DFT results

Q: What does r²SCAN give for the lutetium monosilicide/InGaP2 (110) contact?
A: The interface energy E_int is -0.13 J/m^2.

Task: estimate the r²SCAN result for the nickel monosilicide/Ga2AsP (110) contact.
Answer: interface energy E_int 1.22 J/m^2

Q: What does r²SCAN give for the ScZn/gallium nitride (0001) contact?
A: The interface energy E_int is -0.15 J/m^2.

Task: estimate the r²SCAN result for the PdPb2/germanium (111) contact.
Answer: interface energy E_int 0.50 J/m^2

Q: What does r²SCAN give for the MgLa/diamond (001) contact?
A: The interface energy E_int is 3.11 J/m^2.

Task: estimate the r²SCAN result for Rh on H-terminated diamond(110).
Answer: interface energy E_int 1.58 J/m^2

Task: estimate the r²SCAN result for the Hf5Si3/silicon (001) contact, with segregated S.
Answer: interface energy E_int 0.68 J/m^2

Task: estimate the r²SCAN result for the V3Ge/germanium (001) contact.
Answer: interface energy E_int 1.04 J/m^2

Task: estimate the r²SCAN result for the Ni3Sb/3C-SiC (001) contact.
Answer: interface energy E_int 1.01 J/m^2

Q: What does r²SCAN give for the PtSn2/indium phosphide (110) contact?
A: The interface energy E_int is 0.77 J/m^2.

Q: What does r²SCAN give for the tungsten diboride/In2AsP (001) contact?
A: The interface energy E_int is 1.58 J/m^2.

Task: estimate the r²SCAN result for Er3Si5 on Si(111), with segregated Ir.
Answer: interface energy E_int -0.20 J/m^2

Q: What does r²SCAN give for the NbAu2/gallium nitride (000-1) contact?
A: The interface energy E_int is 1.47 J/m^2.

Q: What does r²SCAN give for the lithium/zinc sulfide (001) contact?
A: The interface energy E_int is -4.42 J/m^2.

Q: What does r²SCAN give for In on In2AsP(110)?
A: The interface energy E_int is 0.40 J/m^2.

Q: What does r²SCAN give for Ni3Si on AlGaN2(000-1)?
A: The interface energy E_int is 2.16 J/m^2.

Task: estimate the r²SCAN result for the tungsten monoboride/aluminum antimonide (110) contact.
Answer: interface energy E_int 1.68 J/m^2

Q: What does r²SCAN give for Sc5Sn3 on 6H-SiC(000-1)?
A: The interface energy E_int is 1.37 J/m^2.

Task: estimate the r²SCAN result for the YCu5/4H-SiC (0001) contact.
Answer: interface energy E_int 1.39 J/m^2

Q: What does r²SCAN give for the VNi3/AlGaN2 (10-10) contact?
A: The interface energy E_int is 1.94 J/m^2.

Task: estimate the r²SCAN result for the PtSn/gallium nitride (10-10) contact.
Answer: interface energy E_int 1.65 J/m^2

Q: What does r²SCAN give for the ZrGa/zinc oxide (0001) contact?
A: The interface energy E_int is -3.80 J/m^2.

Task: estimate the r²SCAN result for the Ag3In/SiGe (110) contact.
Answer: interface energy E_int 0.78 J/m^2

Q: What does r²SCAN give for the IrGa/germanium (111) contact?
A: The interface energy E_int is 0.54 J/m^2.